Simulation summary

formula  space group  system  theory  remark  defect formation energy [eV]
BaZn<sub>3</sub>Ga  #107  neutral Zn-site vacancy (4-fold site), 25-atom cell, from the pure elements  PET-MAD-S 1.6 (machine-learned potential)  -  0.70
TaNb2W3C3  P3m1  neutral W vacancy (site 1 of 3), 36-atom cell, from the pure elements  r²SCAN+SOC  -  3.31
In7GaSe8  -  neutral In vacancy (site 1 of 3) in a sheet, 32-atom cell, from the pure elements  HSE06  doubtful: it includes the strain energy of another functional's geometry  3.36
Ag<sub>2</sub>MnSbSe<sub>4</sub>  #31  neutral Ag-site vacancy, 32-atom cell, from the pure elements  r²SCAN+rVV10  doubtful: it includes the strain energy of another functional's geometry  0.45
Pd<sub>2</sub>Ag<sub>5</sub>  #2  neutral Ag-site vacancy (next to 8 Ag and 4 Pd), 28-atom cell, Ag-rich  r²SCAN  -  1.12
Pt<sub>12</sub>PdIn<sub>3</sub>  #123  neutral In-site vacancy (site 2 of 2), 32-atom cell, from the pure elements  PBEsol  -  2.74
LiBi4Nb3O14  C2/c  neutral Bi vacancy (7-fold site), 44-atom cell, from the pure elements  HSE06  -  5.60
InGaAsSb  Cm  neutral In-on-Ga antisite (site 1 of 3), 36-atom cell, from the pure elements  GAM  doubtful: it includes the strain energy of another functional's geometry  0.63
Na2AgCl3  I4/mmm  neutral Na vacancy, 30-atom cell, from the pure elements  r²SCAN+D4  doubtful: it includes the strain energy of another functional's geometry  4.03
MoAs<sub>2</sub>  #36  neutral Mo-site vacancy, 36-atom cell, As-rich  MACE-MPA-0 (machine-learned potential)  -  0.94
Co2PtNi2Al3  Cmmm  neutral Ni-on-Pt antisite, 32-atom cell, from the pure elements  mBEEF  doubtful: it includes the strain energy of another functional's geometry  0.53
Ge<sub>10</sub>SiC  #8  neutral Ge-site vacancy (site 2 of 10), 36-atom cell, from the pure elements  MS1  doubtful: it includes the strain energy of another functional's geometry  2.62